Q: What does r²SCAN on r²SCAN+rVV10 geometries give for a surface Hf atom (bonded to 4 O, and to O of the adsorbate; 0.9 Å below the adsorbate-free surface's top heavy atom) beside intact adsorbed iPrOH on clean (001) face of HfO$_{2}$ in the monoclinic phase (coverage 0.95 × 10¹⁴ cm⁻²) (remark: the surface is metastable, as it has a lower form; at best metastable, as a reacted form is lower; a bond of the surface opens)?
A: The initial-state Bader charge of Hf (no core hole) is 2.55 e and the final-state partial charge on Hf from Bader analysis, including the charge of the core hole is 2.70 e.